First-principles data

* Ge dangling bond (backed by two Si and one Ge) with added OH near the interface of SiO2 on relaxed Si0.75Ge0.25(001), 0.9 Å into the Si0.75Ge0.25 from interface 1: r²SCAN (remark: one site in one model; one charge is only metastable; a lower structure may be missing; the passivant also bonds to other atoms; a lower electronic state wasn't relaxed; its rebonding leaves an atom further out short of a bond; the same calculation in HSE06 missed its lab check) transition level above valence band of Si0.75Ge0.25 (+2/+1) -0.19 eV, transition level above valence band of Si0.75Ge0.25 (+2/0) -0.40 eV
* a Si vacancy with added H near the interface of pseudomorphic Si0.75Ge0.25 on Si(001), 3.4 Å into the Si from interface 1: HSE (remark: one site in one model; this method missed its lab check) transition level above valence band of Si0.75Ge0.25 (0/-1) 0.53 eV
* oxygen vacancy near the interface of a HfO2/SiO2 bilayer on (001)-oriented Si0.75Ge0.25 strained to the lattice parameter of Si, 1.3 Å into the amorphous SiO2 from interface 1, the upper (001) face of Si0.75Ge0.25 against SiO2, at a site bonded to 2 Si: HSE (remark: one site in one model; one charge is only metastable; not converged with the cell's size; this method missed its lab check) transition level above valence band of Si0.75Ge0.25 (+1/0) -1.20 eV, transition level below conduction band of Si0.75Ge0.25 (+1/0) 2.12 eV, transition level above valence band of amorphous SiO2 (+1/0) 2.92 eV, transition level below conduction band of amorphous SiO2 (+1/0) 4.55 eV, transition level above valence band of amorphous HfO2 (+1/0) 2.25 eV, transition level below conduction band of amorphous HfO2 (+1/0) 3.30 eV